Relaxed structures from a DFT study of CoFe (Pm-3m); in tension along [100]

They can include metastable forms, forms that only their symmetry keeps from distorting, and reference structures, such as a clean host or a free molecule. Many lattices were held, and may come from another functional.

The crystal (CoFe, net moment 4.5 μB), relaxed in PBEsol with its tensile strain held at 1% and its other strains free:
{"group": "P4/mmm", "cell": {"a": 2.791, "c": 2.83}, "sites": [["Co", "1a", 0, 0, 0], ["Fe", "1d", 0.5, 0.5, 0.5]]}

The crystal (CoFe, net moment 4.5 μB), relaxed in PBEsol with its tensile strain held at 2.5% and its other strains free:
{"group": "P4/mmm", "cell": {"a": 2.775, "c": 2.872}, "sites": [["Co", "1a", 0, 0, 0], ["Fe", "1d", 0.5, 0.5, 0.5]]}

The crystal (CoFe, net moment 4.5 μB), relaxed in PBEsol with its tensile strain held at 5% and its other strains free:
{"group": "P4/mmm", "cell": {"a": 2.749, "c": 2.942}, "sites": [["Co", "1a", 0, 0, 0], ["Fe", "1d", 0.5, 0.5, 0.5]]}

The crystal (CoFe, net moment 4.4 μB), relaxed in PBEsol with its tensile strain held at 7.5% and its other strains free:
{"group": "P4/mmm", "cell": {"a": 2.721, "c": 3.012}, "sites": [["Co", "1a", 0, 0, 0], ["Fe", "1d", 0.5, 0.5, 0.5]]}

The crystal (CoFe, net moment 4.4 μB), relaxed in PBEsol with its tensile strain held at 10% and its other strains free:
{"group": "P4/mmm", "cell": {"a": 2.692, "c": 3.082}, "sites": [["Co", "1a", 0, 0, 0], ["Fe", "1d", 0.5, 0.5, 0.5]]}

The crystal (CoFe, net moment 4.2 μB), relaxed in PBEsol with its tensile strain held at 15% and its other strains free:
{"group": "P4/mmm", "cell": {"a": 2.627, "c": 3.222}, "sites": [["Co", "1a", 0, 0, 0], ["Fe", "1d", 0.5, 0.5, 0.5]]}

The crystal (CoFe, net moment 4.3 μB), relaxed in PBEsol with its tensile strain held at 11.25% and its other strains free:
{"group": "P4/mmm", "cell": {"a": 2.677, "c": 3.117}, "sites": [["Co", "1a", 0, 0, 0], ["Fe", "1d", 0.5, 0.5, 0.5]]}

The crystal (CoFe, net moment 4.3 μB), relaxed in PBEsol with its tensile strain held at 13.75% and its other strains free:
{"group": "P4/mmm", "cell": {"a": 2.644, "c": 3.187}, "sites": [["Co", "1a", 0, 0, 0], ["Fe", "1d", 0.5, 0.5, 0.5]]}

The crystal (CoFe, net moment 4.3 μB), relaxed in PBEsol with its tensile strain held at 13.13% and its other strains free:
{"group": "P4/mmm", "cell": {"a": 2.653, "c": 3.17}, "sites": [["Co", "1a", 0, 0, 0], ["Fe", "1d", 0.5, 0.5, 0.5]]}

The crystal (CoFe, net moment 4.3 μB), relaxed in PBEsol with its tensile strain held at 12.5% and its other strains free:
{"group": "P4/mmm", "cell": {"a": 2.661, "c": 3.152}, "sites": [["Co", "1a", 0, 0, 0], ["Fe", "1d", 0.5, 0.5, 0.5]]}

The crystal (CoFe, net moment 4.8 μB), relaxed in r2SCAN with its tensile strain held at 1% and its other strains free:
{"group": "P4/mmm", "cell": {"a": 2.827, "c": 2.864}, "sites": [["Co", "1a", 0, 0, 0], ["Fe", "1d", 0.5, 0.5, 0.5]]}

The crystal (CoFe, net moment 4.8 μB), relaxed in r2SCAN with its tensile strain held at 2.5% and its other strains free:
{"group": "P4/mmm", "cell": {"a": 2.814, "c": 2.907}, "sites": [["Co", "1a", 0, 0, 0], ["Fe", "1d", 0.5, 0.5, 0.5]]}

The crystal (CoFe, net moment 4.8 μB), relaxed in r2SCAN with its tensile strain held at 5% and its other strains free:
{"group": "P4/mmm", "cell": {"a": 2.792, "c": 2.977}, "sites": [["Co", "1a", 0, 0, 0], ["Fe", "1d", 0.5, 0.5, 0.5]]}

The crystal (CoFe, net moment 4.8 μB), relaxed in r2SCAN with its tensile strain held at 7.5% and its other strains free:
{"group": "P4/mmm", "cell": {"a": 2.769, "c": 3.048}, "sites": [["Co", "1a", 0, 0, 0], ["Fe", "1d", 0.5, 0.5, 0.5]]}

The crystal (CoFe, net moment 4.8 μB), relaxed in r2SCAN with its tensile strain held at 10% and its other strains free:
{"group": "P4/mmm", "cell": {"a": 2.747, "c": 3.119}, "sites": [["Co", "1a", 0, 0, 0], ["Fe", "1d", 0.5, 0.5, 0.5]]}

The crystal (CoFe, net moment 4.8 μB), relaxed in r2SCAN with its tensile strain held at 12.5% and its other strains free:
{"group": "P4/mmm", "cell": {"a": 2.726, "c": 3.19}, "sites": [["Co", "1a", 0, 0, 0], ["Fe", "1d", 0.5, 0.5, 0.5]]}

The crystal (CoFe, net moment 4.8 μB), relaxed in r2SCAN with its tensile strain held at 15% and its other strains free:
{"group": "P4/mmm", "cell": {"a": 2.703, "c": 3.261}, "sites": [["Co", "1a", 0, 0, 0], ["Fe", "1d", 0.5, 0.5, 0.5]]}

The crystal (CoFe, net moment 4.7 μB), relaxed in r2SCAN with its tensile strain held at 17.5% and its other strains free:
{"group": "P4/mmm", "cell": {"a": 2.678, "c": 3.332}, "sites": [["Co", "1a", 0, 0, 0], ["Fe", "1d", 0.5, 0.5, 0.5]]}

The crystal (CoFe, net moment 4.7 μB), relaxed in r2SCAN with its tensile strain held at 20% and its other strains free:
{"group": "P4/mmm", "cell": {"a": 2.653, "c": 3.403}, "sites": [["Co", "1a", 0, 0, 0], ["Fe", "1d", 0.5, 0.5, 0.5]]}

The crystal (CoFe, net moment 4.7 μB), relaxed in r2SCAN with its tensile strain held at 22.5% and its other strains free:
{"group": "P4/mmm", "cell": {"a": 2.611, "c": 3.474}, "sites": [["Co", "1a", 0, 0, 0], ["Fe", "1d", 0.5, 0.5, 0.5]]}

The crystal (CoFe, net moment 4.7 μB), relaxed in r2SCAN with its tensile strain held at 21.25% and its other strains free:
{"group": "P4/mmm", "cell": {"a": 2.637, "c": 3.438}, "sites": [["Co", "1a", 0, 0, 0], ["Fe", "1d", 0.5, 0.5, 0.5]]}

The crystal (CoFe, net moment 4.7 μB), relaxed in r2SCAN with its tensile strain held at 19.19% and its other strains free:
{"group": "P4/mmm", "cell": {"a": 2.662, "c": 3.38}, "sites": [["Co", "1a", 0, 0, 0], ["Fe", "1d", 0.5, 0.5, 0.5]]}

The crystal (CoFe, net moment 4.6 μB), relaxed in RPBE with its tensile strain held at 1% and its other strains free:
{"group": "P4/mmm", "cell": {"a": 2.864, "c": 2.903}, "sites": [["Co", "1a", 0, 0, 0], ["Fe", "1d", 0.5, 0.5, 0.5]]}

The crystal (CoFe, net moment 4.6 μB), relaxed in RPBE with its tensile strain held at 2.5% and its other strains free:
{"group": "P4/mmm", "cell": {"a": 2.848, "c": 2.946}, "sites": [["Co", "1a", 0, 0, 0], ["Fe", "1d", 0.5, 0.5, 0.5]]}

The crystal (CoFe, net moment 4.6 μB), relaxed in RPBE with its tensile strain held at 5% and its other strains free:
{"group": "P4/mmm", "cell": {"a": 2.823, "c": 3.018}, "sites": [["Co", "1a", 0, 0, 0], ["Fe", "1d", 0.5, 0.5, 0.5]]}

The crystal (CoFe, net moment 4.6 μB), relaxed in RPBE with its tensile strain held at 7.5% and its other strains free:
{"group": "P4/mmm", "cell": {"a": 2.797, "c": 3.09}, "sites": [["Co", "1a", 0, 0, 0], ["Fe", "1d", 0.5, 0.5, 0.5]]}

The crystal (CoFe, net moment 4.6 μB), relaxed in RPBE with its tensile strain held at 10% and its other strains free:
{"group": "P4/mmm", "cell": {"a": 2.771, "c": 3.162}, "sites": [["Co", "1a", 0, 0, 0], ["Fe", "1d", 0.5, 0.5, 0.5]]}

The crystal (CoFe, net moment 4.5 μB), relaxed in RPBE with its tensile strain held at 12.5% and its other strains free:
{"group": "P4/mmm", "cell": {"a": 2.743, "c": 3.233}, "sites": [["Co", "1a", 0, 0, 0], ["Fe", "1d", 0.5, 0.5, 0.5]]}

The crystal (CoFe, net moment 4.5 μB), relaxed in RPBE with its tensile strain held at 15% and its other strains free:
{"group": "P4/mmm", "cell": {"a": 2.711, "c": 3.305}, "sites": [["Co", "1a", 0, 0, 0], ["Fe", "1d", 0.5, 0.5, 0.5]]}

The crystal (CoFe, net moment 4.5 μB), relaxed in RPBE with its tensile strain held at 13.2% and its other strains free:
{"group": "P4/mmm", "cell": {"a": 2.735, "c": 3.254}, "sites": [["Co", "1a", 0, 0, 0], ["Fe", "1d", 0.5, 0.5, 0.5]]}
